First-principles data

- Al$_{2}$VTi, (100)-oriented film, t$_{film}$ ≈ 8 Å, surface ∥ parent {110}_tet, In replacing the outermost Al: DFT (PBEsol) calculated VBM–CBM gap 0.00 eV
- Ni5PbAs (P4/mmm): hybrid DFT (HSE06) calculated VBM–CBM gap 0.00 eV
- Al$_{3}$PtHf$_{3}$Ge$_{2}$ (No. 189), (10$\bar{1}$0) facet, 17.6-Å-thick slab: hybrid DFT (HSE06) calculated VBM–CBM gap 0.00 eV
- Ni$_{8}$Ta$_{5}$ (No. 166), (10$\bar{1}$1) facet, 8.1-Å-thick slab: r²SCAN+rVV10 calculated VBM–CBM gap 0.00 eV
- V$_{6}$Ta$_{7}$ (No. 166): hybrid DFT (HSE06) calculated VBM–CBM gap 0.00 eV
- Ru$_{5}$NbTi$_{4}$ (No. 123), (110) facet, 8.7-Å-thick slab: v2-sregTM calculated VBM–CBM gap 0.00 eV
- PtRu$_{6}$Ta$_{5}$ (No. 71), (010) facet, 10.2-Å-thick slab: HSE12s calculated VBM–CBM gap 0.00 eV
- ScPS$_{4}$ (No. 2): HISS calculated VBM–CBM gap 3.32 eV
- CoTiGe, (10$\bar{1}$0)-oriented film, around 10 Å in thickness, indices relative to the ordered structure's axes, outermost Co exchanged for Ni: hybrid DFT (HSE06) calculated VBM–CBM gap 0.00 eV
- Cu$_{4}$Pt (No. 139), (110) facet, 3.9-Å-thick slab: hybrid DFT (HSE06) calculated VBM–CBM gap 0.00 eV
- Mg2BrI3 (Pm): r²SCAN+D3(BJ) calculated VBM–CBM gap 4.20 eV
- Ni$_{3}$Pt$_{3}$Co (No. 44): hybrid DFT (HSE06) calculated VBM–CBM gap 0.00 eV
- AlZn$_{2}$NO$_{2}$ (No. 36), (100) facet, 9.5-Å-thick slab: N12-SX calculated VBM–CBM gap 3.64 eV
- In$_{2}$NbTa$_{5}$ (No. 139): hybrid DFT (HSE06) calculated VBM–CBM gap 0.00 eV
- Zn$_{7}$Cu$_{2}$La$_{3}$ (No. 12), (100) facet, 4.4-Å-thick slab: DFT-LDA calculated VBM–CBM gap 0.00 eV
- Hg3Zn3Se4Te2 (Cm): DFT (PBEsol) calculated VBM–CBM gap 0.00 eV